DFT results

O$_6$TeW [P4/mmm, tetragonal] by TPSS → computed bandgap 0.00 eV
CuOZn$_3$ [Pm$\bar{3}$m, cubic], fixed Ni$_3$CuO cell by PBEsol+SOC → computed bandgap 0.00 eV
C$_4$H$_6$N$_2$O$_2$Ge [Pmmn, orthorhombic] by HSE06+D3 → computed bandgap 6.65 eV
fcc tantalum by AM05+SOC → computed bandgap 0.00 eV [measured: Ta (phase not stated): band gap 0 eV (a metal, no gap)]
Ti2CoN2 [I4/mmm] by DFT-r2SCAN → computed bandgap 0.00 eV
CaO$_5$S$_2$ [C2/c, monoclinic] by DFT-PBEsol → computed bandgap 3.81 eV
HfAl2F8 [C2/m], -2% biaxial strain in the (010) plane by evGW@r2SCAN → computed bandgap 7.54 eV
Ag$_2$Al$_2$GeTa [I4/mmm, tetragonal], fixed TaNi$_2$Al$_2$Ge cell by DFT-HSE06 → computed bandgap 0.00 eV
ordered Ga$_{0.2}$Al$_{0.8}$As$_{0.4}$Sb$_{0.6}$ [I$\bar{4}$m2, tetragonal], -1.5% biaxial strain parallel to (001) by DFT-PBEsol → computed bandgap 0.83 eV
CIn$_2$S [P$\bar{4}$m2, tetragonal] by HISS → computed bandgap 1.48 eV
K$_3$O$_4$Sb [P$\bar{4}$3n, cubic], fixed Ag$_3$SbO$_4$ cell by DFT-r2SCAN → computed bandgap 3.84 eV
C$_3$Hf$_5$TaV [P3m1, trigonal] by DFT-PBEsol → computed bandgap 0.00 eV
SnGeSTe [Pm], +1.5% uniaxial strain along [010] by DFT-HSE06 → computed bandgap 0.93 eV
tantala [C2/m, monoclinic] by DD-r2SCANH (remark: doubtful: a label or description may not fit the structure that was computed) → computed bandgap 5.75 eV [measured: Ta2O5 (phase not stated): band gap 3.9 eV]
B$_3$Ga$_2$InN$_6$ [P$\bar{6}$2m, hexagonal] by SCAN → computed bandgap 0.93 eV
Lu4SnSiS2 [I-4m2] by DFT (LDA) → computed bandgap 0.00 eV
In2TiF6 [P-3m1], +1.6% uniaxial strain along [1-100] by WC → computed bandgap 2.54 eV
C$_2$I$_6$La$_6$Si [C2/m, monoclinic] by HSE06+D3(BJ) → computed bandgap 0.88 eV
VMoCl6 [R-3] by DFT-HSE06 → computed bandgap 1.71 eV
PbGeSi [P-3m1] by HISS → computed bandgap 0.00 eV
Co$_4$GaPt$_4$ [I4/mmm, tetragonal] by DFT-r2SCAN → computed bandgap 0.00 eV
C10H16O5 [P1] by HSE06+D3(BJ) → computed bandgap 7.09 eV
IrLi$_4$O$_4$ [I4/m, tetragonal] by DFT (LDA) (remark: not the ground state; doubtful: the gap is so narrow that the bands may be crossed or inverted) → computed bandgap 0.10 eV
Rb$_2$SnTe$_4$Zn [I$\bar{4}$2m, tetragonal] by DFT-HSE06 → computed bandgap 1.58 eV